{"compound": "Mg2SnSiP4", "space_group": "I-4", "system": "Si vacancy, in the growth that favours it most", "method": "r²SCAN with HSE06 band edges", "E_f(q = -2, E_F = E_VBM) [eV]": 5.74, "E_f(q = -3, E_F = E_VBM) [eV]": 8.71}
{"compound": "chalcopyrite-type zinc tin phosphide", "system": "interstitial P, in the growth that favours it most", "method": "r²SCAN with HSE06 band edges", "E_f(q = +3, E_F = E_VBM) [eV]": 2.57, "E_f(q = +2, E_F = E_VBM) [eV]": 2.46, "E_f(q = +1, E_F = E_VBM) [eV]": 2.39, "E_f(q = 0, E_F = E_VBM) [eV]": 3.05, "E_f(q = -1, E_F = E_VBM) [eV]": 4.24, "E_f(q = -2, E_F = E_VBM) [eV]": 6.36}